{"compound": "ZrGeSi(010) slab", "space_group": "Fdd2", "system": "d_slab = 6.8 Å", "method": "PBE", "DOS near EF (about ±0.2 eV) [states/eV per atom]": 0.685}
{"compound": "α-lithium nitride(10-10) slab", "system": "d_slab = 9.4 Å", "method": "r²SCAN", "valence band maximum below the vacuum level [eV]": 2.87}
{"compound": "rock salt silver chloride", "method": "PBEsol", "cell length a [Å]": 5.445, "lab value": "a = 5.547 Å (sodium chloride structure)"}
{"compound": "CsBrF6", "space_group": "R-3", "system": "(11-20) surface, 8.0 Å film", "method": "HSE06@PBE", "calculated direct band gap [eV]": 5.262}
{"compound": "iron monoaluminide (FeAl)", "space_group": "Pm-3m", "system": "(110)-oriented surface, d_slab = 10.1 Å", "method": "PW91", "remark": "doubtful: it includes the strain energy of another functional's geometry", "surface energy γ [J/m²]": 1.85}
{"compound": "ordered In0.6Al0.4As0.8Sb0.2", "space_group": "Cm", "system": "neutral V_{As} (site 2 of 4), supercell size: 30 atoms, reference: pure elements", "method": "r²SCAN", "remark": "doubtful: it includes the strain energy of another functional's geometry", "formation energy [eV]": 2.65}
{"compound": "Ta3Hf2(100) slab", "space_group": "C2/m", "system": "d_slab = 6.9 Å", "method": "rev-vdW-DF2", "WF [eV]": 3.48}
{"compound": "MgZnSe2", "space_group": "R-3m", "system": "(10-10) surface, 6.6 Å film", "method": "r²SCAN", "valence band maximum below the vacuum level [eV]": 5.04}